DFT results

Q: What does r2SCAN+U give for K2VBr2F4 in Fmmm?
A: The average self-force constant of K is 34 N/m, the average self-force constant of V is 436 N/m, the average self-force constant of Br is 60 N/m and the average self-force constant of F is 116 N/m.